crystal & space group & theory & result \\
\hline
HfCuZn2 & Cmcm & r2SCAN & bare conduction-electron plasma energy E_p 4.95 eV; unscreened plasma energy (minimum over polarisation directions) 3.38 eV; lowest plasmon excitation energy 14.67 eV; LSPR quality factor −ε′/ε″ (λ = 633 nm) 0.26; α_s (opaque sample) 41 %; luminous transmittance of a 10 nm thick film 36 % \\
AlAuIn & P4/nmm & r2SCAN & bare conduction-electron plasma energy E_p 7.36 eV; unscreened plasma energy (minimum over polarisation directions) 6.90 eV; lowest plasmon excitation energy 11.36 eV; LSPR quality factor −ε′/ε″ (λ = 633 nm) 0.11; α_s (opaque sample) 30 %; luminous transmittance of a 10 nm thick film 28 % \\
Er3Os & Pnma & r2SCAN & bare conduction-electron plasma energy E_p 2.10 eV; lowest plasmon excitation energy 13.62 eV; α_s (opaque sample) 45 %; luminous transmittance of a 10 nm thick film 23 %; spectral width of the hyperbolic regime 0.00 eV; average interband ε₂ between 800 and 2500 nm 37 \\
SrMgSn3 & I-4m2 & r2SCAN & bare conduction-electron plasma energy E_p 3.47 eV; unscreened plasma energy (minimum over polarisation directions) 2.87 eV; lowest plasmon excitation energy 11.84 eV; α_s (opaque sample) 43 %; luminous transmittance of a 10 nm thick film 17 %; spectral width of the hyperbolic regime 0.00 eV \\